Q: What does r2SCAN+rVV10 give for Ga2GeS [I-42d]?
A: The volume is 21.8 Å3/atom.

Q: What does DFT (r2SCAN) give for PaV2Ge2C [P4/mmm]?
A: The modulus of rigidity is 110 GPa and the E-modulus is 275 GPa.

Q: What does r2SCAN+rVV10 give for PdPtRu₂Te₈ [P-1]?
A: The modulus of rigidity is 50 GPa and the E-modulus is 130 GPa.

Q: What does DFT (r2SCAN) give for PaSiSe [I4/mmm]?
A: The area-averaged γ of the equilibrium crystal shape (ECS) is 0.72 J m⁻², the relative area of the most exposed facet family in the Wulff construction is 57 %, the ECS flatness is 2.78, the elongation of the Wulff shape is 1, the equilibrium crystal shape (ECS) sphericity Ψ is 0.77 and the E_form (5 nm NP) is -0.958 eV atom⁻¹.

Task: estimate the DFT (r2SCAN) result for the (151) surface of ScNb2Al3 [Cmmm].
Answer: surface energy per unit area 1.76 J m⁻²

Q: What does learned potential, on a structure that it relaxed and DFT didn't give for the (001) surface plane of Ti₂TaC₃ [Cmmm] (slab: large)?
A: The hydrogen adsorption energy predicted by a machine-learning interatomic potential on a structure optimised by the potential rather than by DFT is -0.29 eV.

Q: What does hybrid DFT (HSE06) give for LiSr10Au3O15 [Cm]?
A: The theoretical Eg (with SOC) is 2.01 eV.

Task: estimate the DFT (r2SCAN) result for Ir₃PtSn₄ [R3].
Answer: modulus of rigidity 32 GPa and E-modulus 88 GPa

Q: What does DFT (r2SCAN) give for PrCuO₂ [R-3m] (remark: 4f moments left out)?
A: The net magnetization is 0.00 Bohr magnetons per atom.

Q: What does DFT (r2SCAN) give for the (210) surface plane of NbO₂ (niobium dioxide) [P2₁/c]?
A: The surface energy per unit area is 1.23 J m⁻².

Task: estimate the DFT (r2SCAN) result for Sc₆GeS₅ [C2/m].
Answer: net magnetization 0.00 Bohr magnetons per atom

Task: estimate the DFT (r2SCAN) result for the (10-17) surface plane of KBe₂(BO₃)F₂ (potassium beryllium fluoroborate) [R32].
Answer: surface energy per unit area 0.56 J m⁻²